DFT results

At the RPBE level, a cluster of 4 Ru atoms on the clean (100) surface of distorted cubic TaN (most stable configuration found, no reaction with the surface) (remark: the same calculation in r2SCAN+rVV10 missed its lab check; a soft, vacancy-free slab, unlike the real crystal) shows an energy per atom relative to the bulk metal of 1.44 eV and a binding energy per atom against free atoms (positive if bound) of 4.54 eV.
At the RPBE level, a 4-atom Fe cluster on bare TiN(111), ending in Ti (unreacted with the surface) (remark: the same calculation in r2SCAN+rVV10 missed its lab check; the slab's magnetism may be an artefact; its magnetic state differs between methods) shows an energy of the heaped or upright form less the flat-lying form of 1.22 eV.
At the ωB97M-V//ωB97X-D3(BJ) level, the gas-phase dissociation GaMe2(NEtMe)⁺ → GaMe2⁺ + NEtMe (remark: not checked against measurements) shows a dissociation energy at 0 K of 1.92 eV.
At the LAK on r2SCAN geometries level, GaAs (space group F-43m) doped with 3.4×10²⁰ cm⁻³ Te occupying 1.56% of the As sublattice (periodic dopants in the neutral charge state, lattice vectors of the r2SCAN-relaxed undoped host, spin-orbit effects omitted) (remark: not checked against measurements) shows an energy of the conduction valley at L relative to the band edge (undoped host) of 0.271 eV and a change on doping in the energy of the conduction valley at L relative to the band edge of -0.011 eV.
At the HSE06-D3(BJ)//r2SCAN+rVV10 level, the reaction [C2H3O2]* + Mo(PhEt)2 → [C2H3O2]Mo(PhEt)* + PhEt (Mo(PhEt)2 = bis(ethylbenzene)molybdenum) at a full inhibitor layer of acetic acid (bound by AcOH + OH* → C2H3O2* + H2O; 5.4 per nm²), less one molecule per cell, on OH-terminated amorphous Al2O3 (7.2 OH nm⁻²) (1.11 nm² supercell) (remark: not checked against measurements; one patch of a glass that a learned potential made; the reference layer relaxed to a lower form; the slab has a lower form) shows a reaction energy (from the separated reactants to the separated products) of 1.28 eV.
At the ωB97X-D3(BJ) level, the gas-phase reaction MoOCl4 + Si(OH)(OSiH3)3 → Mo(OSi(OSiH3)3)(OH)Cl4 (second reactant: a molecular model of a lone silanol; surface modeled: silica) shows a Hirshfeld charge on the Mo in the product of 0.86 e.
According to B2GP-PLYP-D3(BJ)//ωB97X-D3(BJ), gaseous ScI2(OH) (name: hydroxodiiodoscandium) (remark: not checked against measurements; probably a little low, as the bonds to iodine come out too short) has a vertical electron affinity of 1.17 eV and an anion vertical detachment energy of 1.59 eV.
According to scalar-relativistic r2SCAN, an isolated pair of neutral Hf and Bi atoms (lowest electronic state found) has a highest occupied orbital energy (0.45 Å apart) of -2.08 eV, a highest occupied orbital energy (0.5 Å apart) of -3.51 eV, a highest occupied orbital energy (0.6 Å apart) of -4.50 eV, a highest occupied orbital energy (0.7 Å apart) of -5.11 eV, a highest occupied orbital energy (0.8 Å apart) of -4.87 eV and a highest occupied orbital energy (0.9 Å apart) of -4.51 eV.
At the r²SCAN level, an O atom (bonded to 1 In, 1 Ga and 1 Zn; 3.53 Å from the defect) at an O vacancy holding two H (charge +2; as one H on metal and a hydroxyl; the missing O was bonded to 3 Zn; nearest metals Zn at 1.8 Å, Zn at 2.2 Å, Zn at 2.5 Å, Zn at 3.2 Å and In at 3.7 Å) in amorphous InGaZnO4 quenched at 270 K/ps (remark: such values missed their lab check; a learned potential made the glass) shows a quadrupole coupling C_Q of ¹⁷O of 4.04 MHz and a field-gradient asymmetry η of 0.47.
At the collision theory for hard spheres 5 Å across level, the formation of [IrH(SiHCl2)(acac)(CO)] by gas-phase oxidative addition of SiH2Cl2 to [Ir(acac)(CO)] (acac: acetylacetonate) (remark: not checked against measurements; no saddle was found, and the real rate may be far lower; may be far slower at low pressure) shows a log10 of an upper bound on the rate constant in cm³ molecule⁻¹ s⁻¹ (100 °C, high-pressure limit) of -9.6, a log10 of an upper bound on the rate constant in cm³ molecule⁻¹ s⁻¹ (200 °C, high-pressure limit) of -9.5, a log10 of an upper bound on the rate constant in cm³ molecule⁻¹ s⁻¹ (300 °C, high-pressure limit) of -9.5 and a log10 of an upper bound on the rate constant in cm³ molecule⁻¹ s⁻¹ (400 °C, high-pressure limit) of -9.5.
At the a collision-limit estimate on ωB97M(2)//PBE0-D3(BJ) level, the gas-phase reaction AlH2I → AlH2 + I (remark: not checked against measurements) shows a log10 of an upper bound on the high-pressure rate constant in s⁻¹ (200 °C) of -22.9, a log10 of an upper bound on the high-pressure rate constant in s⁻¹ (300 °C) of -16.1 and a log10 of an upper bound on the high-pressure rate constant in s⁻¹ (400 °C) of -11.4.
According to r²SCAN, Si substituting for Co at the coincidence interface of Si-terminated CoSi2(111) with Ti(0001) (1 antisite/0.86 nm², supercell matching 7:12 surface cells, rotation θ = 10.9°, ε(Ti) = -2.2%, -2.2%) (remark: not checked against measurements; an idealized interface, with no sites tried inside the Ti; the partner has distorted; the fracture surfaces are metastable; the host has moments that may be an artifact; the interface was relaxed in a higher electronic state; the conductor would break within itself first) has a free-surface segregation energy from a substitutional site in bulk CoSi2 (negative if bound) (antisite atom on the Ti fracture surface) of -2.48 eV.
According to ωB97M-V/C-PCM//B3LYP-D4, the aqueous-phase reaction between CH3C(O)OOH and SiH2(GeH3)2 forming CH3COOH and SiH(OH)(GeH3)2 (solutes in molecular (undissociated) form, 1 M in pure water, implicit solvation only) (remark: checked against only a few measurements) has a Gibbs energy of reaction at 25 °C of -400.6 kJ/mol.
At the transition-state theory on r2SCAN+rVV10 level, RuO4 adsorbed on a full inhibitor layer of methanethiol (bound by MeSH → CH3S* + ½ H2; 6.3 per nm²), less one molecule per cell, on clean ruthenium (0001) surface (1.57 nm² supercell) (remark: not checked against measurements; the inhibitors move aside, over an unknown barrier; with estimated vibrations) shows a Arrhenius activation energy of molecular desorption (250 °C) of 3.50 eV, a log10 of the prefactor of molecular desorption in s⁻¹ (250 °C) of 17.7, a log10 of the rate constant of molecular desorption in s⁻¹ (150 °C) of -23.9, a log10 of the rate constant of molecular desorption in s⁻¹ (250 °C) of -15.9 and a log10 of the rate constant of molecular desorption in s⁻¹ (350 °C) of -10.6.
At the ωB97M-V//ωB97X-D3(BJ) level, gaseous Rh(OAc) (name: (acetato)rhodium) (remark: a ground state's spin is unsure) shows a change in the anion's energy on relaxing from the neutral's geometry of -0.11 eV.
According to r2SCAN-D4//ωB97X-D3(BJ), the gas-phase dissociation Si(NH2)(OMe)3 → Si(OMe)3 + NH2 (remark: not checked against measurements) has a bond dissociation energy at 0 K of 4.61 eV.